[HSE06 hybrid DFT] BSiGeP (space group Cc, no. 9): average distance d_avg from Si to the 2 nearest atoms = 2.015 Å, average distance d_avg from Ge to the 2 nearest atoms = 2.079 Å